Computed values

DFT-PBEsol predicts that the (010) surface of TiSi (space group Cmmm) (10.3 Å film) has a work function of 3.7 eV.
revPBE gives a neutral W vacancy (site 1 of 2) in a sheet of W2MoS6 (27-atom cell) a work function of 5.3 eV.
DFT-r2SCAN gives the La2Ni2In (101) surface (space group P4/mbm) (3.5 Å thick film) a work function of 2.5 eV.
DFT-PBEsol gives the RuCoNiAl (110) surface (space group F-43m) (8.1 Å thick film) a work function of 4.7 eV.